{"formula": "ordered Hf0.5Ti0.5Si2", "sg": "Amm2", "xc": "PET-OMat-S (machine-learned potential)", "shear modulus (Hill average) [GPa]": 88.53, "Young's modulus (Hill average) [GPa]": 215.7}
{"formula": "MnCuB8 (manganese copper boride)", "sg": "C2/m", "xc": "PET-OMat-S (machine-learned potential)", "lowest optical phonon at the zone centre (negative if imaginary) [cm⁻¹]": 122.5}
{"formula": "wurtzite AlN", "sg": "P63mc", "case": "with the lattice vectors of GaN", "experiment": "unstrained AlN (hexagonal, P63mc): band gap = 6.0 eV", "xc": "HSEsol", "calculated band gap [eV]": 4.80}
{"formula": "BInPSb", "sg": "Pmm2", "xc": "PET-OMAD-S (machine-learned potential)", "lowest optical phonon at the zone centre (negative if imaginary) [cm⁻¹]": 48.20}